Calculated properties

At the DFT (PBEsol) level, an Al_Zn center in BaPtZn (#194) (6.25% Al doping) shows a density of states within about 0.4 eV of the Fermi level of 0.431 states/eV per atom.
At the r2SCAN meta-GGA level, a neutral Va_Ga center (site 3 of 3) in Ca2ZnGa4Al3 (#115) (30 atoms/cell) shows a density of states within about 0.4 eV of the Fermi level of 0.254 states/eV per atom.
According to HSE06 hybrid DFT, a neutral Ru vacancy (site 1 of 2) in VWRu6 (P-6m2) (24-atom cell) has a density of states within about 0.4 eV of the Fermi level of 0.748 states/eV per atom.
According to DFT (PBEsol), Y2Pt2Pd4B (#139) has a density of states within about 0.4 eV of the Fermi level of 0.364 states/eV per atom.
At the DFT (PBEsol) level, Sb substituting for P (site 3 of 3) in Ca2AgCu3P4 (P-4m2) (25% Sb) shows a density of states within about 0.4 eV of the Fermi level of 0.324 states/eV per atom.
According to HSE03, MgSn2 (#189) has a density of states within about 0.4 eV of the Fermi level of 0.473 states/eV per atom.
According to MS0, a neutral Co_Ni center (site 2 of 2) in FeCo8Ni3 (#162) (36 atoms/cell) has a density of states within about 0.4 eV of the Fermi level of 0.728 states/eV per atom, a spin polarisation near the Fermi level of -51.13 %, a net spin moment of the cell of 55.55 μB and a largest spin moment on one atom of 2.800 μB.
According to OFR2, MgHfZn11 (#2) has a density of states within about 0.4 eV of the Fermi level of 0.227 states/eV per atom.
At the r2SCAN-L level, ordered Mg0.2Zn0.8 (#12) (remark: doubtful) shows a density of states within about 0.4 eV of the Fermi level of 0.309 states/eV per atom.
According to DFT-LDA, an In_Mo center (next to 2 Mo, 5 Se and 1 Te) in ordered MoSe1.5Te0.5 (#6) (1/8 substitution) has a density of states within about 0.4 eV of the Fermi level of 0.361 states/eV per atom.
According to vdW-DF-C09, an Au_Cu center in YCu4Al2 (#139) (1/16 substitution) has a density of states within about 0.4 eV of the Fermi level of 0.361 states/eV per atom.
At the r2SCAN meta-GGA level, Mg9In4 (I4/m) shows a density of states within about 0.4 eV of the Fermi level of 0.356 states/eV per atom.